r²SCAN run on orthorhombic La₄PdAg₃ (space group Pmm2) finished: density of states within about 0.4 eV of the Fermi level = 0.929 states/eV per atom
r2SCAN+rVV10 run on cubic RhNi₃ (space group Pm3̄m), (1 1 1) slab, film 8.2 angstroms in thickness (remark: doubtful) finished: density of states within about 0.2 eV of the Fermi level = 1.095 states/eV per atom, orbital moment of the most magnetic element = 0.062 μB
LDA run on monoclinic Ca₂Ag₃In₂ (space group C2/m), (1 0 0) slab, film 10.2 angstroms in thickness finished: density of states within about 0.2 eV of the Fermi level = 0.602 states/eV per atom
vdW-DF3-opt2 run on ZnGeSbAs (space group I212121) finished: formation energy = 0.0 eV per atom